Computed values

At the DFT-HSE06 level, LiGdHg10Se4S8 (P1) shows a calculated bandgap energy of 1.31 eV. According to r²SCAN+rVV10, monoclinic In23MoSe30S6 (#8) has a mass density of 5.68 g/cm3, a decomposition energy ΔEd (compound minus competing phases) of 81 meV/atom, an atomisation energy per atom of 3.39 eV/atom and an electronic density of states at the Fermi level N(EF) of 0.00 per eV per atom. At the DFT-HSE06 level, trigonal NaLiCuPO4 (#145) shows a mean atomic volume of 12.3 Å³/atom. At the r²SCAN+rVV10 level, a rhombohedral Mg4As2O(11-20) slab (#148) shows a surface energy of 0.84 J m-2. According to r²SCAN+rVV10, Nb3I6F (Cmce) has a mass density of 5.19 g/cm3 and an atomisation energy per atom of 3.90 eV/atom. According to DFT-r2SCAN, H in an interstitial position in tetragonal TiAl3 (#139) has a H–host binding energy for a single guest atom of -0.23 eV, a volume occupied by a single inserted H atom of 1.7 Å3 and a change in the cell's net magnetic moment due to a single hydrogen interstitial of 0.00 μB. At the DFT-r2SCAN level, Zr2TaC3 (Immm) shows a mean atomic volume of 12.3 Å³/atom. At the r²SCANh level, hexagonal Ge2MoN4 (#187) shows a mean atomic volume of 11.5 Å³/atom.